First-principles data

gas-phase reaction Ge(NMe2)3(OiPr) → Ge(NMe2)3 + OiPr by CCSD(T)//PBE0-D3(BJ) (remark: not checked against measurements) -> bond dissociation enthalpy at 298 K 397.6 kJ/mol
reaction Ru(C2H5)Cp(CO)2* → Ru(CH3CH)Cp(CO)2* + H* on Ru(0001) precovered with 1.9 (Cp) per nm², 1.59 nm² cell by r2SCAN+rVV10//rev-vdW-DF2 (remark: the same calculation in rev-vdW-DF2 missed its lab check on clean surfaces' barriers) -> activation barrier from the adsorbed reactant 0.54 eV, energy of the transition state relative to the gas-phase reactant -2.77 eV, energy of the transition state less that on the clean surface, both relative to the gas 0.29 eV
Ge monovacancy in free-standing puckered GeS monolayer by DFT-HSE06 (remark: such values missed their lab check) -> transition level above valence band (+1/0) -0.03 eV, transition level below conduction band (+1/0) 2.49 eV, transition level relative to the vacuum level (+1/0) -5.62 eV, transition level above valence band (0/-2) 1.66 eV, transition level below conduction band (0/-2) 0.79 eV, transition level relative to the vacuum level (0/-2) -3.93 eV
ZrO$_2$ with the monoclinic P21/c structure, Mg acceptors on 3.12% of the cation sublattice, O-site vacancies (1.56%) providing charge compensation, clamped to the polar phase's (001) plane at -1% biaxial strain, in its own lowest orientation, one quasi-random Zr31MgO63 cell by DFT-r2SCAN (remark: not checked against measurements) -> shortest edge of the pseudocubic cell 5.019 Å, middle edge of the pseudocubic cell 5.224 Å, longest edge of the pseudocubic cell 5.359 Å
hydrogen interstitial (H_i) in amorphous In-Zn oxide with In:Zn = 5:1, 174-atom sample no. 1, Fermi level at the conduction band minimum, against ½H2 by DFT-HSE06 (remark: a learned potential made the glass; not checked against measurements) -> formation energy at the most stable site (charge +1) -1.51 eV, formation energy at the most stable site (charge -1, counting only the hydride at -1) 0.91 eV
amorphous HfO$_2$ with 6.7×10¹⁴ OH/cm², reaction O-H* + HfI4 → O-HfI3* + HI at a full inhibitor layer of aniline (bound by aniline + OH* → C6H6N* + H2O; 4.2 per nm²), 1.19 nm² cell by r2SCAN+rVV10 (remark: not checked against measurements; one patch of a glass that a learned potential made; other bonds change too) -> reaction energy (from the separated reactants to the adsorbed products) 0.96 eV, reaction energy (from the separated reactants to the separated products) 0.05 eV
wurtzite Al$_{0.67}$Sc$_{0.33}$N(0001) capacitor with short-circuited Pt(111) electrodes, 8 cation planes thick, ordered alloy with zigzag chains of the rarer cation, fcc Pt strained to fit the film, abrupt single-domain model, with Si in place of all the outermost cations at its top interface, polarized away from the top interface by r2SCAN+rVV10 (remark: the same calculation in HSE06 missed its lab check) -> electron barrier (interface that the polarization points away from) 1.74 eV, electron barrier (interface that the polarization points toward) 2.12 eV, hole barrier (interface that the polarization points away from) 1.44 eV, hole barrier (interface that the polarization points toward) 1.07 eV
indium zinc oxide (amorphous, 2 In per 1 Zn), O atom (neighbours In at 2.09 Å (which has 4 O), In at 2.15 Å (6 O), In at 2.16 Å (3 O); 2.3 Å from the defect) at an O vacancy (charge 0; the missing O was bonded to 2 In and 2 Zn; nearest metals In at 1.7 Å, Zn at 2.2 Å, In at 2.4 Å, Zn at 2.6 Å and Zn at 3.3 Å) by HSE06 on r2SCAN geometries (remark: such values missed their lab check; a learned potential made the glass) -> quadrupole coupling C_Q of ¹⁷O 5.64 MHz, field-gradient asymmetry η 0.13
unsupported 4-cation-layer slab model of the rutile (P42/mnm) TiO$_2$ (110) surface, 2×1 cell, with 2 H2O taken up on each face per 38 Å² cell by one-shot HSE06 on r2SCAN+rVV10 orbitals and geometries (remark: not checked against measurements; these methods wrongly put other TiO2 phases below rutile) -> energy relative to the bulk rutile (P42/mnm) phase and free H2O at 0 K -54.3 meV per cation
Ga_Si in CoSi(100) (Co/Si-terminated, site depth 3.0 Å) by BEEF-vdW on rescaled rev-vdW-DF2 geometries (remark: the same calculation in rev-vdW-DF2 missed its lab check on pure metals; the clean slab may be magnetic) -> substitution energy (Ga taken from gaseous GaH3 minus 3/2 H2, Si returned to solid Si) -0.55 eV
reaction W(N(CH3)2)2* → W(N(CH3)2)* + N(CH3)2* on Si-terminated tetragonal WSi2(112) by rev-vdW-DF2 (remark: this method missed its lab check) -> activation barrier from the adsorbed reactant 0.41 eV
the gas-phase dissociative ionization e⁻ + TiCl3(NHtBu) → TiCl2(NHtBu) + Cl⁺ + 2 e⁻ by r2SCAN-D4//ωB97X-D3(BJ) (remark: not checked against measurements) -> thermochemical threshold energy at 0 K 17.38 eV